Simulation summary

W3Fe in R-3m by SOGGA → net spin moment 0.0 μB per atom
HfTi₂Cu₃ in No. 164 by PBEsol+SOC → net spin moment 0.4 μB per atom
NbMn₄In in No. 216 by DFT (PBEsol) → net spin moment 0.5 μB per atom
Hf₃VC₂Si₂ in No. 156 by PBEsol+SOC → net spin moment 0.0 μB per atom
AgCr₄NiS₈ in No. 216 by DFT (PBEsol) (remark: doubtful) → net spin moment 0.7 μB per atom
UNI in No. 129 by rVV10+SOC → net spin moment 0.6 μB per atom
NiO in No. 166 by r²SCANh → net spin moment 0.0 μB per atom
Ga₂FeAsS₃ in No. 8, keeping the Ga₂AlAsS₃ lattice by MGGAC → net spin moment 0.7 μB per atom
TbOs2Si2 in I4/mmm by DFT (PBEsol) → net spin moment 0.0 μB per atom
Sn₂MoSiO₆ in No. 146 by vdW-DF-cx → net spin moment 0.2 μB per atom
MnGa₄ in No. 229, at 8 GPa by vdW-DF2 → net spin moment 0.0 μB per atom
CmCo2 in Fd-3m, on the lattice of CmPt2 by optB86b-vdW → net spin moment 3.0 μB per atom